Calculated properties

| compound | case | theory | remark | log₁₀ of the net reaction rate per surface site (s⁻¹) at 150 °C, side reactions ignored | log₁₀ of the net reaction rate per surface site (s⁻¹) at 250 °C, side reactions ignored | log₁₀ of the net reaction rate per surface site (s⁻¹) at 350 °C, side reactions ignored |
|---|---|---|---|---|---|---|
| amorphous SiO2 with 4.1 OH per nm² | reaction O-H* + HfCp(NMe2)3 → O-Hf(C5H5)(NMe2)2* + HNMe2 (HfCp(NMe2)3 = (cyclopentadienyl)tris(dimethylamido)hafnium) at a full inhibitor layer of bis(dimethylamino)dimethylsilane (bound by SiMe2(NMe2)2 + H* → SiC4H12N* + C2H7N; 2.1 per nm²), 1.45 nm² cell, gas at 10 Pa | transition-state theory on HSE06-D3(BJ)//r2SCAN+rVV10 | not checked against measurements; an unconfirmed saddle; includes a rearrangement of the surface; one patch of a glass that a learned potential made; the slab has a lower form; with estimated vibrations | -5.4 | -5.4 | -5.4 |